formula, symmetry, system, functional, remark, result
La2ScRh4Ge3, "C222, no. 21", "Sb_Ge (8-fold site), 1 in 9", DFT (r2SCAN), -, a-axis lattice constant 5.960 Å; lattice constant b 5.958 Å; c-axis length 10.90 Å; mean distance between the dopant and its 8 nearest neighbours 2.870 Å; volumetric strain based on volume per atom 1.301 %
orthorhombic perovskite ScAlO3, -, "Ru_Al, 1 in 8", DFT-PBEsol, -, computed energy of the lowest unoccupied state relative to the highest occupied state 0.056 eV
BaSrPt, "F-43m, no. 216", -, r²SCAN+SOC, doubtful: it includes the strain energy of another functional's geometry, E_f -0.6 eV/atom
Ba6SiGeO2, "I-42m, no. 121", -, LAK, -, computed energy gap 0.3 eV
ordered Ba0.5Sr0.5Au2, "Immm, no. 71", "(100) surface plane, 9.5 Å film", BEEF-vdW, doubtful, electronic density of states near the Fermi level (within about 0.2 eV) 0.343 states/eV per atom
2H-TaSe2, -, "Ga_Ta, 1 in 8", r²SCAN+rVV10, "doubtful: the cells may differ in a second way, such as a distortion that only some of them made, so their differences needn't come from the stated change", electronic density of states near the Fermi level (within about 0.4 eV) 0.503 states/eV per atom
NbVNi6, "P-6m2, no. 187", -, DFT (r2SCAN), -, calculated density 8.975 g/cc; average nearest-neighbour interatomic distance 2.481 Å; a-axis lattice constant 5.022 Å; c-axis length 4.202 Å; average distance d_avg from V to the 12 nearest atoms 2.531 Å; average distance d_avg from Nb to the 12 nearest atoms 2.544 Å
Lu2ScAlO6, "C2/m, no. 12", "neutral Al_Sc, 40-atom cell", HSE03, -, computed maximum bandgap in the neighbourhood of the Fermi energy 5.353 eV; computed energy of the lowest unoccupied state relative to the highest occupied state 5.353 eV